First-principles data

Formula & Symmetry & System & Method & Volume [Å³/atom] \\
\hline
ordered In₀.₂₅Ga₀.₇₅Se₀.₆₂₅S₀.₃₇₅ & P3m1 & +0.8% uniaxial strain along [11-20] & SevenNet-0+D3(BJ) (machine-learned potential) & 24.9 \\